r2SCAN meta-GGA predicts that an AgAuSc(110) slab (I4mm, No. 107) (7.4 Å film) has a γ$_{surf}$ of 1.22 J m⁻². DFT (PBEsol) predicts that Al$_{2}$Co$_{4}$CrFe (R$\bar{3}$m, No. 166) (remark: doubtful) has a near-Fermi-level density of states (DOS, window half-width ≈ 0.4 eV) of 0.691 states/eV per atom and a spin polarization near the Fermi level of 62.53 %.